With DFT-HSE06, we obtain for an added F atom (bonded to 1 Si at 1.57 Å; 4.8 Å into the amorphous SiO2 from the interface) at a Si dangling bond (backed by three O) with added F (charge 0; 4.6 Å into the amorphous SiO2 from the interface) in a stack of SiO2 on (110) silicon (remark: one small model of the interface) an intrinsic-atomic-orbital (IAO) charge of F (ground state) of -0.54 e.